First-principles data

DFT-PBE run on Mo3SSe5, two-dimensional structure (remark: doubtful) finished: IP = 5.31 eV
LAK run on S2Zr, two-dimensional structure finished: IP = 7.02 eV
DFT-PBEsol run on GeSb2Te4, sheet (remark: doubtful) finished: IP = 4.62 eV
DFT-PBEsol run on TiMo3S6Se2, sheet, +2% biaxial strain in its plane (remark: doubtful) finished: IP = 5.90 eV
PBE0@PBE run on GeSb2SeTe3, two-dimensional structure, uniaxial strain of +2% parallel to the shortest primitive vector, no Poisson relaxation (remark: doubtful) finished: IP = 6.44 eV
PBE0@PBE run on Te2W, two-dimensional structure finished: IP = 5.17 eV
DFT (LDA) run on ordered GaSe0.5S0.5, two-dimensional structure (remark: doubtful) finished: IP = 6.21 eV
LAK run on InSe, two-dimensional structure finished: IP = 6.28 eV
DFT (r2SCAN) run on MoSSe, sheet finished: IP = 5.83 eV
DFT (LDA) run on PtSn2S6, sheet finished: IP = 6.46 eV
DFT-PBEsol run on WS2, sheet finished: IP = 5.74 eV
DFT-PBEsol run on F6SnZr, two-dimensional structure, ε_biax = -1% in plane finished: IP = 6.95 eV